Simulation summary

Compound & Symmetry & Functional & Mass density [g/cm³] & Lattice parameter a [Å] & Unit-cell edge length c [Å] \\
\hline
trigonal AgYNF & P3m1 & PBE+D3(BJ) & 5.749 & 4.001 & 4.787 \\